{"compound": "ZrCu2Ga", "space_group": "Fm-3m, #225", "method": "rMS-RPBEl", "electronic density of states near the Fermi level (within about 0.2 eV) [states/eV per atom]": 0.289, "mean Fermi velocity ⟨v_F⟩ [10⁵ m/s]": 7.727}
{"compound": "Ni3C", "space_group": "R-3c, #167", "system": "+1% biaxial strain parallel to (10-10)", "method": "DFT-PBEsol", "electronic density of states near the Fermi level (within about 0.2 eV) [states/eV per atom]": 0.659, "strain energy [meV atom⁻¹]": 1.567, "mean biaxial stress (tension positive) [GPa]": 2.655}
{"compound": "Hf2Ge", "space_group": "I4/mcm, #140", "system": "uniaxial strain ∥ [100]: +4.5%, transverse dimensions constant", "method": "WC", "remark": "doubtful", "electronic density of states near the Fermi level (within about 0.2 eV) [states/eV per atom]": 0.376}
{"compound": "BaCaCu", "space_group": "I4mm, #107", "method": "DFT (LDA)", "electronic density of states near the Fermi level (within about 0.2 eV) [states/eV per atom]": 1.064, "mean Fermi velocity ⟨v_F⟩ [10⁵ m/s]": 3.322}